Computed values

compound, space group, system, experiment, functional, remark, result
NbB3, No. 15, (0 0 1)-oriented surface, -, r²SCAN, -, γ_surf 1.38 J m⁻²
Zr2Nb3Re, No. 166, (10-17)-oriented surface, -, r²SCAN, -, γ_surf 2.58 J m⁻²
Ni7Rh3, No. 12, -, -, r²SCAN, -, E_form 0.01 eV/atom
ZnSn2O5, No. 63, -, -, r2SCANh, -, theoretical E_gap 2.59 eV
Rb2AgAsS4, No. 2, -, -, r²SCAN, -, ion-clamped dielectric constant (r²SCAN) 4.10
Al2IrO6, No. 150, -, -, r²SCAN, -, calculated density 6.70 g/cm^3; energy relative to competing phases 84 meV atom⁻¹; atomization energy per atom 5.56 eV/atom
Sc10In3Sb3, No. 189, -, -, r²SCAN, -, E_form -0.74 eV/atom
ScTe4, P4/mcc, -, -, r2SCAN+rVV10, -, calculated density 5.91 g/cm^3; energy relative to competing phases 67 meV atom⁻¹; atomization energy per atom 3.50 eV/atom; electronic DOS g(E_F) 0.36 per eV per atom
HoB, No. 166, -, -, r2SCAN+D4, -, shear modulus G 43 GPa; Young's modulus 110 GPa
cadmium ferrite (CdFe2O4), -, (1 0 0)-oriented surface, -, r2SCAN+U+rVV10, -, γ_surf 1.42 J m⁻²
CdSnAsP, No. 9, -, -, r2SCAN+rVV10, -, calculated density 5.28 g/cm^3; energy relative to competing phases 2 meV atom⁻¹; atomization energy per atom 3.01 eV/atom
Hf3Zr6O, No. 36, (2 2 1)-oriented surface, -, r²SCAN, -, γ_surf 1.93 J m⁻²
La2Si3O9, P63/m, -, -, HSE, -, volume per atom 14.8 Å3/atom
P4Se4, No. 14, (1 0 -2)-oriented surface, -, r2SCAN+rVV10, -, γ_surf 0.18 J m⁻²
LaMgPd, No. 189, (11-21)-oriented surface, -, r²SCAN, -, γ_surf 0.94 J m⁻²
HgAu2SnSe3S, Cm, (010) surface, -, r2SCAN+rVV10, -, γ_surf 0.29 J m⁻²
tetragonal spinel zinc germanate, -, "(0 0 1)-oriented surface, against: GaN", -, "band alignment (HSE06, as a correction to r2SCAN)", -, ΔE_c relative to GaN (HSE06) -0.37 eV; E_v(GaN) − E_v at the HSE06 level 0.89 eV; limiting energy barrier from GaN at the lowest-energy facet with the HSE06 hybrid functional -0.37 eV
MgHgB4C16N16, No. 164, -, -, HSE06+D3, -, volume per atom 16.0 Å3/atom
ThNi2Zn3, No. 191, -, -, r²SCAN, -, elongation of the Wulff polyhedron 1.14; degree of flatness of the equilibrium particle shape 1; fraction of the Wulff shape covered by the predominant {hkl} family 33 %; weighted surface energy of the Wulff shape 1.486 J m⁻²; formation energy of a 5 nm nanoparticle -0.213 eV/atom; sphericity of the equilibrium crystal shape 0.97
Ag4ZrSe4, No. 121, -, -, HSEsol, -, theoretical E_gap 1.83 eV
PbZnIn2O6, No. 146, -, -, r²SCAN, -, calculated density 7.91 g/cm^3; energy relative to competing phases 32 meV atom⁻¹; atomization energy per atom 4.10 eV/atom
Ni3RuGe2, Pmc21, "(001) surface, no spin", -, r²SCAN, -, γ_surf 1.88 J m⁻²
SrCaCdP2, No. 36, spin-unpolarized, -, r²SCAN, -, calculated density 3.93 g/cm^3; atomization energy per atom 3.42 eV/atom
Sb3AsTe6, No. 11, -, -, HSE06+D3, -, volume per atom 30.7 Å3/atom
Ca2Ni2H5, No. 123, He interstitial (He(i)), -, r²SCAN, -, He–host binding energy for a single guest atom -2.03 eV; volume change on inserting one He atom 9.2 Å^3; change in total magnetization of the cell upon insertion of one He atom 0.00 μ_B
aluminum sulfide, No. 167, (0001)-oriented surface, -, r²SCAN, -, γ_surf 0.31 J m⁻²
Cu8Ga7AlO16, No. 1, -, -, r²SCAN, -, volume per atom 11.7 Å3/atom
Ca2Ta2O7, Fd-3m, (331) surface, -, r²SCAN, may be polar, γ_surf 1.58 J m⁻²
titanium orthosilicate, No. 216, -, -, DD-r2SCANH, -, theoretical E_gap 8.56 eV
SrHfAs2, No. 166, -, -, r2SCAN+rVV10, -, shear modulus G 52 GPa; Young's modulus 127 GPa
tungsten oxytetrafluoride, No. 79, -, WOF4 (phase not stated): density 5.07 g/cm³, r2SCAN+rVV10, -, calculated density 5.80 g/cm^3; energy relative to competing phases -19 meV atom⁻¹; atomization energy per atom 5.28 eV/atom
chalcopyrite zinc silicon arsenide, -, -, band gap 1.75 eV, an optimally tuned hybrid with spin-orbit coupling, -, theoretical E_gap 1.79 eV